First-principles data

Cu4In3Sn3BiSb (Pm) by r²SCAN => cell volume per atom 22.3 A^3/atom